At the DFT (PBE) level, monoclinic Pd4SnPbGe2 (Cc) (remark: doubtful: it includes the strain energy of another functional's geometry) shows a formation energy of -0.38 eV per atom.